Calculated properties

orthorhombic UAuNaSe$_{3}$ [Cmcm] / HSE06 / theoretical smallest direct gap 1.89 eV